Simulation summary

BaLaAlO₄ (space group P2₁2₁2₁, orthorhombic) was studied in r2SCAN meta-GGA, where its E_form equals -3.41 eV/atom.